Calculated properties

gaseous MgCpBr, name: bromo(cyclopentadienyl)magnesium | ωB97M-V without VV10//ωB97X-D3(BJ) | μ_tot 3.02 D